According to HSE06, TiTaW4 (space group Cmmm, orthorhombic) has a ΔH_f of -0.1 eV atom⁻¹.

At the PET-MAD-S 1.6 (machine-learned potential) level, Al7P2N3Sb2 (space group R3m, rhombohedral) shows a ΔH_f of -0.5 eV atom⁻¹.